Computed values

Ga7AsSb6 [Imm2], neutral Ga vacancy (site 1 of 4), 28-atom cell, from the pure elements by SCAN+rVV10 (remark: doubtful: it includes the strain energy of another functional's geometry) => E_f 2.27 eV
TaNbCo2Cu2 [Cm], neutral vacancy on the Cu sublattice (V_Cu) (next to 1 Co and 5 Cu), 36-atom cell, from the pure elements by SevenNet-l3i5 (machine-learned potential) => E_f 0.94 eV
Al4N2PAs [R3m], neutral P on the As site (P_As), 32-atom cell, from the pure elements by r²SCAN => E_f -0.66 eV
Hf4S3Se3Te2 [P1], neutral Se on the S site (Se_S) (site 1 of 3), 24-atom cell, from the pure elements by HSE06+D3(BJ) (remark: doubtful: it includes the strain energy of another functional's geometry) => E_f 0.42 eV
Al7As5Sb2 [R3m], neutral vacancy on the Al sublattice (V_Al) (site 6 of 7), 42-atom cell, from the pure elements by r²SCAN => E_f 2.00 eV
IrCoNi2Al4 [R-3m], neutral vacancy on the Ir sublattice (V_Ir), 32-atom cell, from the pure elements by HSE (remark: doubtful: it includes the strain energy of another functional's geometry) => E_f 2.21 eV
TiW [R3], neutral interstitial O atom (O_i), 32-atom cell, W-rich by r²SCAN => E_f -3.04 eV
In2GaSb3 [P3m1], neutral vacancy on the Sb sublattice (V_Sb) (site 3 of 6), 36-atom cell, from the pure elements by r²SCAN+rVV10 (remark: doubtful) => E_f 2.69 eV
WCr2PtN [P4/mmm], neutral interstitial C atom (C_i), 40-atom cell, from the pure elements by SevenNet-0 (machine-learned potential) => E_f -0.30 eV
Pt5SSe9 [P3m1], neutral vacancy on the Se sublattice (V_Se) (site 1 of 9), 45-atom cell, from the pure elements by HSE06+D3(BJ) (remark: doubtful: it includes the strain energy of another functional's geometry) => E_f 2.50 eV
Cr2Ta2C3 [P-1], neutral Cr self-interstitial (Cr_i), 35-atom cell, from the pure elements by r²SCAN => E_f 4.47 eV
RhGaSb [F-43m], neutral Rh on the Sb site (Rh_Sb), 24-atom cell, from the pure elements by vdW-DF-C09 (remark: doubtful: it includes the strain energy of another functional's geometry) => E_f 1.05 eV